DFT results

## the reaction HF* → F* + H* on Si-terminated tetragonal MoSi2(112) precovered with 16.9 F per nm², 1.24 nm² cell
harmonic transition-state theory on optB88-vdW//rev-vdW-DF2 results
remark: the same calculation in rev-vdW-DF2 missed its lab check on clean surfaces' barriers; the surface itself rearranges; the layer has a lower arrangement that the search missed; the barrier may be too high, as the path starts above the reactants' lowest state; the layer rearranges into a higher form than its reference, and a lower one may exist; may include a further rebuilding of the surface
base-10 logarithm of the forward reaction rate constant in s⁻¹ at 200 °C: 0.1
base-10 logarithm of the forward reaction rate constant in s⁻¹ at 300 °C: 2.0
base-10 logarithm of the forward reaction rate constant in s⁻¹ at 400 °C: 3.4

## the reaction HF* → F* + H* on Al/Ru-terminated RuAl(110)
harmonic transition-state theory on RPBE//rev-vdW-DF2 results
base-10 logarithm of the forward reaction rate constant in s⁻¹ at 200 °C: 9.4
base-10 logarithm of the forward reaction rate constant in s⁻¹ at 300 °C: 9.8
base-10 logarithm of the forward reaction rate constant in s⁻¹ at 400 °C: 10.1
log10(k_rev/s⁻¹) at 300 °C, per site at unit coverages: 1.9
log10 of the reaction probability per incident gas molecule at 300 °C: -3.7

## the reaction CH3CCHCCH3* → CH3CCHCCH2* + H* on Al-terminated NiAl(100)
harmonic transition-state theory on optB88-vdW//rev-vdW-DF2 results
remark: the same calculation in rev-vdW-DF2 missed its lab check on barriers
base-10 logarithm of the forward reaction rate constant in s⁻¹ at 200 °C: 1.4
base-10 logarithm of the forward reaction rate constant in s⁻¹ at 300 °C: 3.4
base-10 logarithm of the forward reaction rate constant in s⁻¹ at 400 °C: 4.8
log10(k_rev/s⁻¹) at 300 °C, per site at unit coverages: 3.5

## the reaction SiClF2* → SiF2* + Cl* on Si-terminated ZrSi2(021) (axes c < a < b)
harmonic transition-state theory on RPBE//rev-vdW-DF2 results
base-10 logarithm of the forward reaction rate constant in s⁻¹ at 200 °C: 5.1
base-10 logarithm of the forward reaction rate constant in s⁻¹ at 300 °C: 6.3
base-10 logarithm of the forward reaction rate constant in s⁻¹ at 400 °C: 7.2
log10(k_rev/s⁻¹) at 300 °C, per site at unit coverages: 1.7

## reaction HfCp(NH)* + H* → Hf(NH)* + CpH* on Hf/N-terminated HfN(100)
harmonic transition-state theory on rev-vdW-DF2 results
remark: this method missed its lab check on barriers; the saddle is only one stage's, and another may be higher; DFT didn't follow the whole path
log10 of the forward rate constant in s⁻¹ at 200 °C, per site at unit coverages: -8.5
log10 of the forward rate constant in s⁻¹ at 300 °C, per site at unit coverages: -5.0
log10 of the forward rate constant in s⁻¹ at 400 °C, per site at unit coverages: -2.4
log10(k_rev/s⁻¹) at 300 °C, per site at unit coverages: 10.5

## reaction MoO2(acac)2* → MoO2(acac)* + acac* on Mo(110) precovered with 11.4 Si per nm², 1.75 nm² cell, acac: acetylacetonate
harmonic transition-state theory on rev-vdW-DF2 results
remark: this method missed its lab check on clean surfaces' barriers; the barrier may be too high, as the path starts above the reactants' lowest state; DFT didn't follow the whole path; may be too fast, as any rise to the separated fragments isn't counted
base-10 logarithm of the forward reaction rate constant in s⁻¹ at 200 °C: 1.9
base-10 logarithm of the forward reaction rate constant in s⁻¹ at 300 °C: 3.7
base-10 logarithm of the forward reaction rate constant in s⁻¹ at 400 °C: 4.9
log10 of the reaction probability per incident gas molecule at 300 °C: 0.0

## decomposition of *SiClN(CH3)2 to *N(CH3)2 and *SiCl over ScSi(010) terminated by both Sc and Si (lattice constants c < a < b)
harmonic transition-state theory on RPBE//rev-vdW-DF2 results
remark: further bonds break past the saddle
base-10 logarithm of the forward reaction rate constant in s⁻¹ at 200 °C: 7.5
base-10 logarithm of the forward reaction rate constant in s⁻¹ at 300 °C: 8.5
base-10 logarithm of the forward reaction rate constant in s⁻¹ at 400 °C: 9.2

## the reaction SiH3Cl* → SiH3* + Cl* on Co/Si-terminated CoSi(100) precovered with 0.6 iPr-dad per nm², 1.56 nm² cell, iPr-dad: 1,4-diisopropyl-1,4-diazabutadiene
harmonic transition-state theory on optB88-vdW//rev-vdW-DF2 results
remark: the same calculation in rev-vdW-DF2 missed its lab check on clean surfaces' barriers; it may split as it lands
base-10 logarithm of the forward reaction rate constant in s⁻¹ at 200 °C: 8.1
base-10 logarithm of the forward reaction rate constant in s⁻¹ at 300 °C: 8.9
base-10 logarithm of the forward reaction rate constant in s⁻¹ at 400 °C: 9.5

## reaction Cu(Me-amd)* → Cu* + Me-amd* on Al-terminated θ-CuAl2(001) precovered with 2.7 CH3CH(CH2)CH3 per nm², 1.46 nm² cell, Me-amd: N,N'-dimethylacetamidinate
harmonic transition-state theory on optB88-vdW//rev-vdW-DF2 results
remark: the same calculation in rev-vdW-DF2 missed its lab check on clean surfaces' barriers; the surface itself rearranges; the saddle has no imaginary mode on a rigid slab; the search may have missed a lower arrangement of the layer; may be too fast, as any rise to the separated fragments isn't counted
base-10 logarithm of the forward reaction rate constant in s⁻¹ at 200 °C: 11.4
base-10 logarithm of the forward reaction rate constant in s⁻¹ at 300 °C: 11.6
base-10 logarithm of the forward reaction rate constant in s⁻¹ at 400 °C: 11.7

## surface reaction SiH3N(CH3)2(a) → N(CH3)2(a) + SiH3(a) on Si-terminated TaSi2(10-12) with Br preadsorbed at 7.9 atoms nm⁻², 1.53 nm² surface supercell
harmonic transition-state theory on r2SCAN+rVV10//rev-vdW-DF2 results
remark: the same calculation in rev-vdW-DF2 missed its lab check on clean surfaces' barriers; the surface itself rearranges; an adsorbed state may be short-lived; it may split as it lands; the layer has a lower arrangement that the search missed; the saddle has no imaginary mode on a rigid slab; the layer rearranges into a higher form than its reference, and a lower one may exist; may include a further rebuilding of the surface; a lower path, on which other bonds change too, may exist; may be too fast, as any rise to the separated fragments isn't counted
base-10 logarithm of the forward reaction rate constant in s⁻¹ at 200 °C: -29.9
base-10 logarithm of the forward reaction rate constant in s⁻¹ at 300 °C: -23.1
base-10 logarithm of the forward reaction rate constant in s⁻¹ at 400 °C: -18.4

## reaction (CH3)2NNH2* → N(CH3)2* + NH2* on Rh(111) precovered with 2.5 Me-amd per nm², 1.57 nm² cell, Me-amd: N,N'-dimethylacetamidinate
harmonic transition-state theory on r2SCAN+rVV10//rev-vdW-DF2 results
remark: the same calculation in rev-vdW-DF2 missed its lab check on clean surfaces' barriers; the slab's lower magnetic state isn't used; may be too fast, as any rise to the separated fragments isn't counted
base-10 logarithm of the forward reaction rate constant in s⁻¹ at 200 °C: 9.3
base-10 logarithm of the forward reaction rate constant in s⁻¹ at 300 °C: 10.0
base-10 logarithm of the forward reaction rate constant in s⁻¹ at 400 °C: 10.5

## O2* → 2 O* on PF3-precovered Ru(0001) (2.9 PF3/nm²), 1.02 nm² surface supercell
harmonic transition-state theory on RPBE//rev-vdW-DF2 results
remark: an adsorbed state may be short-lived; the saddle is mainly another motion than the bond's breaking
base-10 logarithm of the forward reaction rate constant in s⁻¹ at 200 °C: 10.3
base-10 logarithm of the forward reaction rate constant in s⁻¹ at 300 °C: 10.6
base-10 logarithm of the forward reaction rate constant in s⁻¹ at 400 °C: 10.9

## surface step CH3OH* → CH3* + OH* on silicon/titanium-terminated C54-TiSi2(131), cell axes a < b < c
harmonic transition-state theory on rev-vdW-DF2 results
remark: this method missed its lab check on barriers
base-10 logarithm of the forward reaction rate constant in s⁻¹ at 200 °C: 1.9
base-10 logarithm of the forward reaction rate constant in s⁻¹ at 300 °C: 4.1
base-10 logarithm of the forward reaction rate constant in s⁻¹ at 400 °C: 5.7
log10(k_rev/s⁻¹) at 300 °C, per site at unit coverages: -8.0
log10 of the reaction probability per incident gas molecule at 300 °C: -0.9

## reaction Ni(Cp)* → Ni* + (Cp)* on Al-terminated Ni2Al3(10-11)
harmonic transition-state theory on r2SCAN+rVV10//rev-vdW-DF2 results
remark: the same calculation in rev-vdW-DF2 missed its lab check on barriers; a much lower path may exist
base-10 logarithm of the forward reaction rate constant in s⁻¹ at 200 °C: -5.3
base-10 logarithm of the forward reaction rate constant in s⁻¹ at 300 °C: -2.4
base-10 logarithm of the forward reaction rate constant in s⁻¹ at 400 °C: -0.2
log10(k_rev/s⁻¹) at 300 °C, per site at unit coverages: 7.8

## CH3CH2I(ads) → CH3CHI(ads) + H(ads) on acetylacetonate-covered Ir(111) (3.1 ligands/nm²), 1.61 nm² cell, acac: acetylacetonate
harmonic transition-state theory on optB88-vdW//rev-vdW-DF2 results
remark: the same calculation in rev-vdW-DF2 missed its lab check on clean surfaces' barriers; the layer has a lower arrangement that the search missed; the layer rearranges into a higher form than its reference, and a lower one may exist; the search may have missed a lower arrangement of the layer
base-10 logarithm of the forward reaction rate constant in s⁻¹ at 200 °C: -10.3
base-10 logarithm of the forward reaction rate constant in s⁻¹ at 300 °C: -6.5
base-10 logarithm of the forward reaction rate constant in s⁻¹ at 400 °C: -3.8
log10 of the reactive sticking probability at 300 °C, assuming no blocking by the layer: -18.8

## AlClI* → AlI* + Cl* on Al/Cu-terminated η2-CuAl(001) (axes b < c < a)
harmonic transition-state theory on optB88-vdW//rev-vdW-DF2 results
remark: the same calculation in rev-vdW-DF2 missed its lab check on barriers
base-10 logarithm of the forward reaction rate constant in s⁻¹ at 200 °C: 8.9
base-10 logarithm of the forward reaction rate constant in s⁻¹ at 300 °C: 9.6
base-10 logarithm of the forward reaction rate constant in s⁻¹ at 400 °C: 10.0
log10(k_rev/s⁻¹) at 300 °C, per site at unit coverages: 8.0